DFT-r2SCAN predicts that the point defect Br_O in m-hafnium dioxide (O site (3 × Hf, 2.04–2.14 Å), q = -1) (remark: such values missed their lab check, which had only other elements; the frozen core may make Hf's shifts 10 to 20% too large) has an initial-state Hf 4f ΔBE referenced to the defect-free host (1 atom, distance to defect center 5.2 Å, algebraic minimum over 2 nonequivalent sites at that distance) of -0.92 eV and an initial-state chemical shift of the hafnium 4f binding energy, referenced to the perfect lattice, for the atom with the higher value of 2 distinct kinds lying 5.2 Å from the centre of the defect of -0.62 eV.